* NaLiCuF<sub>6</sub> [P-31c]: SevenNet-0 (machine-learned potential) aggregate shear-wave velocity V<sub>S</sub> 2.095 km/s, Debye temperature from elastic constants 302.2 K
* CrPd<sub>9</sub>Au<sub>2</sub> [I4/mmm], I4/mmm order with 67% unlike pairs: MACE-MPA-0 (machine-learned potential) aggregate shear-wave velocity V<sub>S</sub> 2.023 km/s, Debye temperature from elastic constants 269.6 K
* RhNi3Cu4 [I4/mmm]: DFT (PBEsol) aggregate shear-wave velocity V<sub>S</sub> 2.631 km/s, Debye temperature from elastic constants 392.6 K
* Cs<sub>2</sub>Ca<sub>2</sub>PAs [I-4m2]: MACE-MPA-0 (machine-learned potential) aggregate shear-wave velocity V<sub>S</sub> 1.746 km/s, Debye temperature from elastic constants 176.5 K
* Cu3AsSeS3 [Ama2]: MACE-MPA-0 (machine-learned potential) aggregate shear-wave velocity V<sub>S</sub> 2.129 km/s, Debye temperature from elastic constants 264.7 K
* Ti4CoPt [P4/mmm]: DFT (PBEsol) aggregate shear-wave velocity V<sub>S</sub> 2.793 km/s, Debye temperature from elastic constants 381.0 K
* Au2AlFeO4 [R-3m]: DFT (r2SCAN) aggregate shear-wave velocity V<sub>S</sub> 2.550 km/s, Debye temperature from elastic constants 375.4 K
* HgBe<sub>2</sub>Te<sub>3</sub> [Imm2]: DFT (PBEsol) aggregate shear-wave velocity V<sub>S</sub> 2.090 km/s, Debye temperature from elastic constants 235.1 K
* YAu<sub>3</sub>O<sub>6</sub> [C2/m]: DFT (PBEsol) aggregate shear-wave velocity V<sub>S</sub> 1.844 km/s, Debye temperature from elastic constants 257.1 K
* Al6Cu2CoIr [P-3m1], P-3m1 ordered phase, 33% dissimilar pairs: MACE-MPA-0 (machine-learned potential) aggregate shear-wave velocity V<sub>S</sub> 3.563 km/s, Debye temperature from elastic constants 480.3 K
* InAlPSb [Pmc2<sub>1</sub>]: DFT (PBEsol) aggregate shear-wave velocity V<sub>S</sub> 2.537 km/s, Debye temperature from elastic constants 281.4 K, directionally averaged hole effective mass (harmonic mean) 0.260 mₑ
* CsLiHgF<sub>6</sub> [P-31c]: PET-MAD-S 1.6 (machine-learned potential) aggregate shear-wave velocity V<sub>S</sub> 1.356 km/s, Debye temperature from elastic constants 171.4 K
* FeRh7 [I4/mmm]: DFT (PBEsol) aggregate shear-wave velocity V<sub>S</sub> 3.586 km/s, Debye temperature from elastic constants 500.9 K
* BNT (NaBiTi<sub>2</sub>O<sub>6</sub>) [C2/m]: hybrid DFT (HSE06) aggregate shear-wave velocity V<sub>S</sub> 2.986 km/s, Debye temperature from elastic constants 398.5 K
* Ti<sub>4</sub>Ru<sub>3</sub>Cu [Fmmm]: PET-OMAD-S (machine-learned potential) aggregate shear-wave velocity V<sub>S</sub> 3.009 km/s, Debye temperature from elastic constants 415.4 K
* Fe<sub>6</sub>PtPdNi<sub>2</sub> [P4mm]: DFT (PBEsol) aggregate shear-wave velocity V<sub>S</sub> 2.840 km/s, Debye temperature from elastic constants 413.6 K
* Al<sub>4</sub>NP<sub>2</sub>As [Pmm2]: DFT (PBEsol) aggregate shear-wave velocity V<sub>S</sub> 4.037 km/s, Debye temperature from elastic constants 513.1 K
* InZrN<sub>2</sub> [Imma]: MACE-MPA-0 (machine-learned potential) aggregate shear-wave velocity V<sub>S</sub> 2.865 km/s, Debye temperature from elastic constants 408.0 K
* TaNb3N4 [C2/c]: PET-OMat-S (machine-learned potential) aggregate shear-wave velocity V<sub>S</sub> 4.235 km/s, Debye temperature from elastic constants 633.4 K
* FeCo<sub>2</sub>Al<sub>4</sub> [I4/mmm]: DFT (PBEsol) aggregate shear-wave velocity V<sub>S</sub> 4.438 km/s, Debye temperature from elastic constants 627.4 K
* In<sub>4</sub>Ga<sub>2</sub>P<sub>3</sub>As<sub>3</sub> [P3m1]: DFT (r2SCAN) aggregate shear-wave velocity V<sub>S</sub> 2.659 km/s, Debye temperature from elastic constants 300.6 K
* RuNi<sub>2</sub>Pt<sub>2</sub>Pd [P4/mmm]: DFT (PBEsol) aggregate shear-wave velocity V<sub>S</sub> 2.760 km/s, Debye temperature from elastic constants 388.8 K
* NbZn<sub>2</sub> [I4/mmm]: DFT (PBEsol) aggregate shear-wave velocity V<sub>S</sub> 2.853 km/s, Debye temperature from elastic constants 385.4 K
* Zn<sub>3</sub>Se<sub>2</sub>Te [I-4m2]: DFT (PBEsol) aggregate shear-wave velocity V<sub>S</sub> 2.192 km/s, Debye temperature from elastic constants 252.2 K
* LaY<sub>3</sub>Si<sub>4</sub> [Cm], Cm order with 44% unlike pairs: PET-OMAD-S (machine-learned potential) aggregate shear-wave velocity V<sub>S</sub> 3.271 km/s, Debye temperature from elastic constants 384.9 K
* Mg<sub>5</sub>FeNi<sub>2</sub>O<sub>8</sub> [P4/mmm]: DFT (r2SCAN) (remark: not the ground state) aggregate shear-wave velocity V<sub>S</sub> 4.768 km/s, Debye temperature from elastic constants 748.1 K
* Cu<sub>2</sub>CdSnS<sub>3</sub>Se [Cc]: PET-OMAD-S (machine-learned potential) aggregate shear-wave velocity V<sub>S</sub> 1.810 km/s, Debye temperature from elastic constants 218.6 K
* Cs<sub>3</sub>KAg<sub>2</sub>As<sub>2</sub> [Pm], on the lattice of Cs3KAg2P2: DFT (PBEsol) aggregate shear-wave velocity V<sub>S</sub> 1.336 km/s, Debye temperature from elastic constants 140.6 K
* W<sub>2</sub>MnPd<sub>9</sub> [P4/mmm]: DFT (PBEsol) aggregate shear-wave velocity V<sub>S</sub> 2.588 km/s, Debye temperature from elastic constants 353.1 K
* Cu<sub>2</sub>HgSiS<sub>2</sub>Se<sub>2</sub> [Fmm2]: DFT (PBEsol) aggregate shear-wave velocity V<sub>S</sub> 2.131 km/s, Debye temperature from elastic constants 260.6 K
* Ba2Zn2Se3S [P1]: PET-OMat-S+D3(BJ) (machine-learned potential) aggregate shear-wave velocity V<sub>S</sub> 1.768 km/s, Debye temperature from elastic constants 181.1 K
* Mo<sub>2</sub>FePt<sub>9</sub> [P4/mmm]: DFT (PBEsol) (remark: doubtful) aggregate shear-wave velocity V<sub>S</sub> 2.428 km/s, Debye temperature from elastic constants 329.8 K